Computed values

- Chevrel phase TmMo$_6$Se$_8$: DFT-r2SCAN Fermi-level DOS projected onto Tm 5d orbitals (per eV per Tm atom) 0.19, Fermi-level DOS projected onto Mo 4d orbitals (per eV per Mo atom) 0.81, Fermi-level DOS projected onto Se 4p orbitals (per eV per Se atom) 0.26
- K$_2$AgAs (Cmcm, No. 63): r2SCAN+rVV10 shifted to the HSE06 gap long-wavelength limit of the optical refractive index n$_∞$ 2.58, electronic contribution to the dielectric constant 6.68, refractive index at 589 nm 3.23, birefringence in the long-wavelength limit 0.434, optical anisotropy Δn (589 nm) 0.926, direct-transition absorption onset at α = 1 × 10⁴ cm⁻¹ 2.22 eV
- FeNi (C2/m, No. 12): DFT-r2SCAN mean Bader basin volume V$_{Bader}$ of Fe 10.9 Å^3, mean Bader basin volume V$_{Bader}$ of Ni 11.6 Å^3
- Fe$_2$ScSnO$_6$ (P1, No. 1): r2SCAN+U mean Bader effective charge Q$_B$ of Fe 1.68 e, mean Bader effective charge Q$_B$ of Sc 2.13 e, mean Bader effective charge Q$_B$ of Sn 2.55 e, mean Bader effective charge Q$_B$ of O -1.34 e
- LaFeNi$_4$ (P-6m2, No. 187): DFT-r2SCAN absorptive part of the interband relative permittivity at 0.5 eV 46, absorptive part of the interband relative permittivity at 0.75 eV 46, absorptive part of the interband relative permittivity at 1 eV 53, absorptive part of the interband relative permittivity at 1.25 eV 46, absorptive part of the interband relative permittivity at 1.5 eV 33, absorptive part of the interband relative permittivity at 2 eV 25
- MnRhAl2 (P4/mmm): r2SCAN+SOC spin contribution to the magnetization 0.56 T
- ScMoGe (P4/nmm, No. 129): DFT-r2SCAN mean Bader effective charge Q$_B$ of Sc 1.45 e, mean Bader effective charge Q$_B$ of Mo 0.09 e, mean Bader effective charge Q$_B$ of Ge -1.54 e
- V5MoRh2 (Amm2): DFT-r2SCAN cell volume per atom 14 Å³/atom
- ScZnGa (P63/mmc): DFT-r2SCAN density of electronic states at ε$_F$ 0.61 per eV per atom
- Li4MnH6 (Im-3m): DFT-r2SCAN valence-band separation E$_{v1}$ − E$_{v2}$ within the VBM spin channel 0.02 eV
- Ag$_2$NbVS$_4$ (P-6m2, No. 187): DFT-r2SCAN resistivity–mean free path product along the worst axis 297 ×10⁻¹⁶ Ω m²
- CaPd$_4$InSn$_2$ (R-3m, No. 166): DFT-r2SCAN resistivity–mean free path product along the worst axis 16.3 ×10⁻¹⁶ Ω m²